With r²SCAN, we obtain for Ag2GeS3 in Cmc2_1 an average on-site force constant of Ag of 43 N/m, an average on-site force constant of Ge of 230 N/m and an average on-site force constant of S of 134 N/m.

With r²SCAN, we obtain for Hf5Sc3N8 in R-3m an average on-site force constant of Sc of 202 N/m, an average on-site force constant of Hf of 251 N/m and an average on-site force constant of N of 208 N/m.

Calculations on Al20Cr2La in Fd-3m with r²SCAN yield an average on-site force constant of La of 139 N/m, an average on-site force constant of Cr of 178 N/m and an average on-site force constant of Al of 103 N/m.

Calculations on SrNb5O8 in P4/m with r²SCAN yield an average on-site force constant of Sr of 41 N/m, an average on-site force constant of Nb of 342 N/m and an average on-site force constant of O of 191 N/m.

Calculations on FeCu4La4BaO13 in P4/m with r²SCAN+U yield an average on-site force constant of Ba of 74 N/m, an average on-site force constant of La of 143 N/m, an average on-site force constant of Cu of 263 N/m, an average on-site force constant of Fe of 268 N/m and an average on-site force constant of O of 137 N/m.

Calculations on Pa2N3Cl in C2/m with r²SCAN+rVV10 yield an average on-site force constant of Pa of 357 N/m, an average on-site force constant of N of 198 N/m and an average on-site force constant of Cl of 62 N/m.

With r²SCAN, we obtain for SnGaBaH in P3m1 an average on-site force constant of Ba of 63 N/m, an average on-site force constant of Ga of 118 N/m, an average on-site force constant of Sn of 105 N/m and an average on-site force constant of H of 54 N/m.

With r²SCAN, we obtain for Ruddlesden-Popper SnBa2O4 in I4/mmm an average on-site force constant of Ba of 107 N/m, an average on-site force constant of Sn of 411 N/m and an average on-site force constant of O of 144 N/m.

Calculations on AsTe in Fm-3m with r²SCAN+rVV10 yield an average on-site force constant of As of 50 N/m and an average on-site force constant of Te of 65 N/m.

With r²SCAN, we obtain for V7S8 in P-1 an average on-site force constant of V of 143 N/m and an average on-site force constant of S of 157 N/m.

With r²SCAN, we obtain for HfY2O5 in Pnma an average on-site force constant of Y of 205 N/m, an average on-site force constant of Hf of 539 N/m and an average on-site force constant of O of 199 N/m.

With r²SCAN, we obtain for SnGe in F-43m an average on-site force constant of Sn of 151 N/m and an average on-site force constant of Ge of 150 N/m.

Calculations on CaGeO3 perovskite in Pnma with r²SCAN yield an average on-site force constant of Ca of 143 N/m, an average on-site force constant of Ge of 389 N/m and an average on-site force constant of O of 215 N/m.

Calculations on SrZnB2O5 in C2 with r²SCAN yield an average on-site force constant of Sr of 102 N/m, an average on-site force constant of Zn of 196 N/m, an average on-site force constant of B of 635 N/m and an average on-site force constant of O of 350 N/m.

Calculations on Bi2BaF12 in P-1 with r²SCAN+rVV10 yield an average on-site force constant of Ba of 84 N/m, an average on-site force constant of Bi of 645 N/m and an average on-site force constant of F of 129 N/m.

Calculations on Al2AuAgO4 in P-6m2 with r²SCAN yield an average on-site force constant of Ag of 158 N/m, an average on-site force constant of Au of 197 N/m, an average on-site force constant of Al of 301 N/m and an average on-site force constant of O of 256 N/m.

Calculations on AgInSiSe4 in I-4 with r²SCAN+rVV10 yield an average on-site force constant of Ag of 49 N/m, an average on-site force constant of In of 134 N/m, an average on-site force constant of Si of 239 N/m and an average on-site force constant of Se of 133 N/m.

Calculations on CrPSe3S in C2/m with r²SCAN+rVV10 yield an average on-site force constant of Cr of 178 N/m, an average on-site force constant of P of 289 N/m, an average on-site force constant of Se of 133 N/m and an average on-site force constant of S of 160 N/m.

With r²SCAN, we obtain for monoclinic MoY2O6 an average on-site force constant of Y of 214 N/m, an average on-site force constant of Mo of 791 N/m and an average on-site force constant of O of 221 N/m.

Calculations on BiCaO3 in R3 with r²SCAN yield an average on-site force constant of Ca of 128 N/m, an average on-site force constant of Bi of 299 N/m and an average on-site force constant of O of 128 N/m.

With r²SCAN, we obtain for GaNaO2 in R-3m an average on-site force constant of Na of 82 N/m, an average on-site force constant of Ga of 271 N/m and an average on-site force constant of O of 199 N/m.

Calculations on Hf3InF15 in R-3c with r²SCAN yield an average on-site force constant of In of 338 N/m, an average on-site force constant of Hf of 435 N/m and an average on-site force constant of F of 141 N/m.

Calculations on MgSbF5 in P2_1/c with r²SCAN yield an average on-site force constant of Mg of 172 N/m, an average on-site force constant of Sb of 293 N/m and an average on-site force constant of F of 106 N/m.

With r²SCAN+U, we obtain for VTa2O6 in C2/m an average on-site force constant of Ta of 633 N/m, an average on-site force constant of V of 142 N/m and an average on-site force constant of O of 252 N/m.